First-principles data

## Li4AgAu3Te4 (space group C2/m)
DFT-r2SCAN results
remark: doubtful: it relaxed to a cell whose proportions differ from the given one's by over 8%
formation energy per atom: -0.56 eV atom⁻¹

## cubic CoFe2 (space group #227)
PET-OMat-S (machine-learned potential) results
formation energy per atom: 0.20 eV atom⁻¹

## cubic InNi2 (space group #227)
PET-OMat-S (machine-learned potential) results
formation energy per atom: -0.04 eV atom⁻¹

## PtGeS2Se (space group C2/m)
DFT (LDA) results
remark: doubtful: it includes the strain energy of another functional's geometry
formation energy per atom: -0.38 eV atom⁻¹

## monoclinic Sc2SbAsSe6 (space group #6)
DFT-HSE06 results
remark: doubtful: it includes the strain energy of another functional's geometry
formation energy per atom: -1.02 eV atom⁻¹

## monoclinic AlGa3NAs3 (space group #6)
SOGGA11 results
formation energy per atom: -0.26 eV atom⁻¹

## rhombohedral AgGeP (space group #160)
DFT-PBEsol results
formation energy per atom: 0.05 eV atom⁻¹

## NaBeAs (space group P-6m2)
RPA@r2SCAN results
formation energy per atom: -0.53 eV atom⁻¹

## tetragonal SnGa2ZnAs4 (space group #121)
DFT-r2SCAN results
formation energy per atom: -0.36 eV atom⁻¹

## monoclinic In4Sn3GeBi4 (space group #8)
DFT-PBEsol results
formation energy per atom: 0.06 eV atom⁻¹

## tetragonal AuNa2PO4 (space group #121)
DFT-r2SCAN results
formation energy per atom: -1.80 eV atom⁻¹

## Cs2K2OI2 (space group I4/mmm)
DFT-PBEsol results
formation energy per atom: -1.47 eV atom⁻¹

## Ca4Ir2Pt2C3N (space group Fmmm)
SG4 results
formation energy per atom: -0.25 eV atom⁻¹

## Ta2CAs (space group R3m)
DFT-PBEsol results
formation energy per atom: -0.62 eV atom⁻¹

## tetragonal ZnAgNaSiTe4 (space group #82)
DFT (LDA) results
formation energy per atom: -0.27 eV atom⁻¹

## Au2ZnGeS3Te (space group Cm)
r2SCAN+SOC results
formation energy per atom: -0.23 eV atom⁻¹